crystal & symmetry & case & method & mid-gap defect formation energy in the most favourable chemical-potential limit [eV] \\
\hline
stannite Cu2CdSiTe4 & I-42m & Cu vacancy & the study of a defect (r2SCAN, against HSE06's band edges) & 0.00 \\
rutile GeO2 & - & Sb-for-Ge substitution (Sb_Ge) & the study of a defect (r2SCAN, against HSE06's band edges) & -0.12 \\
Zn2TeO5 & No. 15 & O vacancy (V_O) & the study of a defect (r2SCAN, against HSE06's band edges) & 1.17 \\
Cu2AlBS4 & No. 82 & S vacancy (V_S) & the study of a defect (r2SCAN, against HSE06's band edges) & 2.67 \\